Simulation summary

Formula	Case	Method	Remark	Result
reaction Al(C2H5)* + H* → Al* + C2H6* on Al-terminated γ-TiAl(110)	-	rev-vdW-DF2	this method puts whole depositions too far uphill	reaction energy (each species adsorbed separately) 0.89 eV
In–P bond cleavage in InCl2(H2O)-PH2 (a cluster model of InP) by HCl in aqueous solution	microsolvated by 3 additional H2O, c(preassociated etchant) = 1 mol/L, entering ligand first adds to the metal center	PBE0-D3(BJ)/SMD//B3LYP-D4	this method missed its lab check; the metal has fewer neighbors than in many solids, so may react far more easily than its film; the metal may hold too few waters; ωB97M-V's barriers on metals are below measured ones	Gibbs energy barrier at 25 °C (largest rise from the reactants or any minimum reached first) 41.5 kJ/mol; log10 of the Eyring rate per bond in s⁻¹ (25 °C, 1 mol/L of preassociated etchant) 5.5
Ru(0001) (clean surface)	reaction SiMe2Cl2 → C2H5Cl2Si* + H* (by C-H scission; SiMe2Cl2 = dichlorodimethylsilane), 1.01 nm² periodic slab, gas held at 10 Pa	transition-state theory on rev-vdW-DF2//r²SCAN+rVV10	this method missed its lab check on sticking probabilities	Arrhenius activation energy of the reaction from the adsorbed state (250 °C) 0.37 eV; log10 of the rate constant of the reaction from the adsorbed state in s⁻¹ (250 °C) 8.4; log10 of the reverse rate constant in s⁻¹ (250 °C) 4.0; log10 of the reaction probability per collision (250 °C) -2.4
Si(100)-(2×1), with one H on each dimer atom	etch step (*Ge)2(*GeH)SiF + HF(g) + H2O(g) → (*Ge)2SiF2 + *GeH2 + H2O(g) (HF breaking the Si-Ge dimer bond, with H2O as the proton's relay; Ge in place of three of the site's Si neighbours), 1.18 nm² cell	HSE06-D3(BJ)//r²SCAN+rVV10	not checked against measurements	co-adsorption energy of both molecules before reaction (negative if bound) -0.72 eV; reaction energy (from the separated reactants to the separated products) -1.25 eV; reaction energy (from the separated reactants to the adsorbed products, before desorption) -1.45 eV; desorption energy of the gaseous product 0.20 eV